Simulation summary

- Hf2Bi2N in P-3m1: r2SCAN meta-GGA (remark: with spin-orbit coupling) energy above the convex hull of competing phases 58 meV/atom
- LaPd6Sn in Fm-3m: r2SCAN meta-GGA energy above the convex hull of competing phases 19 meV/atom, total DOS at the Fermi energy 0.27 per eV per atom
- Ni16VSi7O32 in P-43m: r2SCAN+U energy above the convex hull of competing phases 3 meV/atom
- Ba3Ge2Po6 in R-3c: HSE06 hybrid DFT (remark: with spin-orbit coupling) energy above the convex hull of competing phases 48 meV/atom
- TaWFeCoGeSi in P1: r2SCAN meta-GGA (remark: with spin-orbit coupling) energy above the convex hull of competing phases 91 meV/atom
- NiAl2Te4 in R-3m: r2SCAN+rVV10 energy above the convex hull of competing phases 57 meV/atom
- Ga5Pu3O12 in Ia-3d: r2SCAN meta-GGA (remark: with spin-orbit coupling) energy above the convex hull of competing phases 59 meV/atom
- Ra2InSb2F in P212121: r2SCAN+rVV10 energy above the convex hull of competing phases -39 meV/atom
- TaCu3Po4 in P-43m: r2SCAN+rVV10 (remark: with spin-orbit coupling) energy above the convex hull of competing phases 51 meV/atom
- W2MoGe in P4/nmm: r2SCAN meta-GGA (remark: with spin-orbit coupling) energy above the convex hull of competing phases 41 meV/atom
- Ac2Ti3O9 in P-3m1: r2SCAN meta-GGA (remark: with spin-orbit coupling) energy above the convex hull of competing phases 41 meV/atom
- TiSn2 in Fddd: r2SCAN+rVV10 energy above the convex hull of competing phases 50 meV/atom, total DOS at the Fermi energy 0.39 per eV per atom
- Sc9B6N4H4 in P3m1: r2SCAN meta-GGA energy above the convex hull of competing phases 33 meV/atom, total DOS at the Fermi energy 0.22 per eV per atom
- Cu11Hg6CdSn5BTe24 in P1: HSEsol (remark: with spin-orbit coupling) energy above the convex hull of competing phases 21 meV/atom
- Mg3As2 in I-42d: r2SCAN+rVV10 energy above the convex hull of competing phases 31 meV/atom
- CsAgSiTe3 in Cmcm: r2SCAN+rVV10 energy above the convex hull of competing phases 45 meV/atom
- Mg5Cr7O16 in C2221: r2SCAN meta-GGA energy above the convex hull of competing phases 3 meV/atom
- Sc7W3O20 in P21212: r2SCAN+U energy above the convex hull of competing phases 37 meV/atom
- LiAlGeSiN4 in Pc: r2SCAN meta-GGA energy above the convex hull of competing phases -6 meV/atom
- ScSbS3 in Pnma: r2SCAN meta-GGA energy above the convex hull of competing phases 1 meV/atom
- Ba8Pd8O23 in P-1: r2SCAN meta-GGA energy above the convex hull of competing phases 30 meV/atom
- Tl3SbSe4 in I-43m: r2SCAN+rVV10 (remark: with spin-orbit coupling) energy above the convex hull of competing phases 43 meV/atom
- K2SrB3CN2 in C2: r2SCAN+rVV10 energy above the convex hull of competing phases 89 meV/atom
- Li3CuMgBeAl4Se2S8 in P1: r2SCAN meta-GGA energy above the convex hull of competing phases 33 meV/atom